Calculated properties

PBEsol (partly with r2SCAN force constants) + T-matrix and Boltzmann transport predicts that Si-site Ca in 4H-SiC (polytype 4H, cubic (k) Si site, charge state -2, direction-averaged, carrier scattering of phonons omitted) (remark: the same calculation in r2SCAN missed its lab check on dopants that give free carriers; the defect's scattering is probably a little low; from a small supercell, whose images affect the defect strongly) has a defect concentration for a 10% reduction in lattice thermal conductivity at 300 K of 1.8e+18 cm⁻³ and a defect concentration for a 50% reduction in lattice thermal conductivity at 300 K of 5.2e+19 cm⁻³.